At the r²SCANh level, SrCu2SiSe4 in I222 shows a calculated lowest direct bandgap of 1.32 eV, a calculated density of 4.92 g/cm³ and a formation energy ΔEcp relative to the most competing phases of 40 meV/atom.
At the r2SCAN level, Na2Ge2O5 in Ima2 shows a calculated band gap Eg of 1.07 eV.